formula & space group & functional & avg. NN distance at the Zn site (2 neighbors) [Å] \\
\hline
ZnC₂N₂S₂ & C2/m, monoclinic & rVV10 & 1.967 \\